- CuSnO2 (I4mm, tetragonal): MACE-MPA-0 (machine-learned potential) wavenumber of the lowest-lying optical phonon at the Brillouin zone centre (negative if imaginary) 133.2 cm⁻¹